Computed values

* amorphous SiO2 with 4.1 OH per nm², reaction [C4H9O3P]H* + MoO2Cl2 → [C4H9O3P]MoO2Cl* + HCl at a full inhibitor layer of butylphosphonic acid (bound by BuPO3H2 + OH* → PC4H10O3* + H2O; 3.4 per nm²), 1.45 nm² cell: HSE06-D3(BJ)//r²SCAN+rVV10 (remark: not checked against measurements; one patch of a glass that a learned potential made; the slab has a lower form) transition-state level, with the zero of energy at the separated reactants -0.37 eV, surface reaction barrier starting from the adsorbed state 0.47 eV